Computed values

| formula | symmetry | case | method | result | measured |
|---|---|---|---|---|---|
| In3BN4 | No. 6 | - | DFT-PBEsol | softest optical mode frequency at q = 0 (negative if unstable) -477.8 cm-1 | - |
| tetrataenite (NiFe) | - | P = 6 GPa | EAM (force field) | softest optical mode frequency at q = 0 (negative if unstable) 216.7 cm-1 | - |
| Mn-Fe-Pd-Ni compound Mn2Fe3PdNi4 | No. 99 | - | SevenNet-0 (machine-learned potential) | softest optical mode frequency at q = 0 (negative if unstable) 51.54 cm-1 | - |
| Al4P2AsSb | No. 25 | uniaxial strain ∥ [010]: +2%, transverse dimensions constant | DFT-PBEsol | softest optical mode frequency at q = 0 (negative if unstable) 69.85 cm-1 | - |
| MgSnN2 | I-42d | - | MACE-MPA-0 (machine-learned potential) | softest optical mode frequency at q = 0 (negative if unstable) 143.8 cm-1 | - |
| copper telluride (CuTe) | - | sheet, +1.5% in-plane biaxial strain | DFT-PBEsol | softest optical mode frequency at q = 0 (negative if unstable) 71.33 cm-1 | - |
| NiSi2 | Fm-3m | -1.6% uniaxial strain along [001] | DFT (LDA) | softest optical mode frequency at q = 0 (negative if unstable) 311.9 cm-1 | - |
| GeBi2Te4 | - | sheet | PET-MAD-S 1.6 (machine-learned potential) | softest optical mode frequency at q = 0 (negative if unstable) 27.90 cm-1 | - |
| tin sulfide (SnS2) | No. 227 | uniaxial strain ε = -1% along [110] | DFT (r2SCAN) | softest optical mode frequency at q = 0 (negative if unstable) 62.69 cm-1; average electronic part of the relative permittivity 6.395; orientationally averaged refractive index in the long-wavelength limit 2.529 | unstrained SnS2 (P-3m1): electronic permittivity 7.6 (in the basal plane, infrared reflectivity), refractive index 2.85 (in the basal plane) |
| sinoite (Si2N2O) | - | - | DFT (LDA) | softest optical mode frequency at q = 0 (negative if unstable) 175.5 cm-1; average electronic part of the relative permittivity 3.367; orientationally averaged refractive index in the long-wavelength limit 1.835 | refractive index 1.855 (sinoite, at 589 nm, greatest principal value) |
| CaCdSn2 | P4/mmm | +2.4% biaxial strain in the (001) plane, other dimensions held | PET-OMat-S (machine-learned potential) | softest optical mode frequency at q = 0 (negative if unstable) 30.21 cm-1 | - |
| B2 CoFe | No. 221 | ε_biax = +2% in the (001) plane | DFT-PBE | softest optical mode frequency at q = 0 (negative if unstable) 231.3 cm-1 | - |
| CdZn3S2Se2 | No. 156 | - | Stillinger-Weber (force field) | softest optical mode frequency at q = 0 (negative if unstable) 52.94 cm-1 | - |
| AlPO4 | No. 82 | uniaxial strain ε = +2.4% along [110] | MACE-MPA-0 (machine-learned potential) | softest optical mode frequency at q = 0 (negative if unstable) 94.06 cm-1 | - |
| CdZn3SO3 | No. 6 | ε_biax = -0.75% in the (001) plane | PET-OMat-S (machine-learned potential) | softest optical mode frequency at q = 0 (negative if unstable) 41.89 cm-1 | - |
| SiNb2N3 | No. 164 | - | PET-OMat-S (machine-learned potential) | softest optical mode frequency at q = 0 (negative if unstable) 64.28 cm-1 | - |
| Ag3Bi2AsS6 | No. 164 | - | PET-OMat-S (machine-learned potential) | softest optical mode frequency at q = 0 (negative if unstable) -159.2 cm-1 | - |
| SrSnRhO4 | I4mm | - | MACE-MPA-0 (machine-learned potential) | softest optical mode frequency at q = 0 (negative if unstable) -129.9 cm-1 | - |
| h-BN | No. 194 | ε_biax = -1.5% in the (0001) plane | rev-vdW-DF2 | softest optical mode frequency at q = 0 (negative if unstable) 34.80 cm-1 | - |
| wurtzite InSb | P63mc | - | MACE-MPA-0 (machine-learned potential) | softest optical mode frequency at q = 0 (negative if unstable) 35.35 cm-1 | - |
| ZnGaAlSe4 | I-4 | - | PET-OMat-S+D3(BJ) (machine-learned potential) | softest optical mode frequency at q = 0 (negative if unstable) 78.15 cm-1 | - |
| TiW2 | Fmmm | - | EAM (force field) | softest optical mode frequency at q = 0 (negative if unstable) 100.3 cm-1 | - |
| copper bismuth chloride (CuBiCl4) | No. 12 | - | PET-OMat-S+D3(BJ) (machine-learned potential) | softest optical mode frequency at q = 0 (negative if unstable) -85.22 cm-1 | - |
| CsCuI3 | P63/mmc | - | PET-OMat-S (machine-learned potential) | softest optical mode frequency at q = 0 (negative if unstable) -37.88 cm-1 | - |